We ran DFT (r2SCAN) on tetragonal LaY2Ti4N8 [I4/mmm] and found that its bulk modulus K is 168 GPa.
We ran DFT (r2SCAN) on tetragonal RhHfO2(BO3) [P-42_1m] and found that its net magnetic moment μ is 0.00 μB per atom.
We ran r²SCAN+rVV10 on orthorhombic NbV2Se3 [Cmcm] and found that its net magnetic moment μ is 0.00 μB per atom.
We ran r²SCAN+U on orthorhombic CuCd3O4 [Pmma] and found that its calculated direct gap E_g^dir is 0.43 eV.